crystal & space group & functional & remark & net moment [μB/atom] \\
\hline
GaTaNb$_4$O$_{12}$ & Cmmm, #65 & r²SCAN & the magnetic order is undecided & 0.11 \\
CaTaSbO$_6$ & Pna2$_1$, #33 & r²SCAN & - & 0.00 \\
Sc$_6$TaTe$_7$I$_7$ & P3, #143 & r2SCAN+D4 & - & 0.00 \\
Al$_6$Ge$_5$ & R$\bar{3}$c, #167 & r²SCAN & - & 0.00 \\
TiTaFe$_4$Al$_2$ & P4/mmm, #123 & r²SCAN & the magnetic order is undecided & 0.11 \\
TbWN3 & Iba2 & r²SCAN & 4f moments left out & 0.00 \\
Zn$_2$Ge$_3$O$_8$ & C2/c, #15 & r²SCAN & - & 0.00 \\
FeCu2Al2 & I4/mmm & r²SCAN & - & 0.00 \\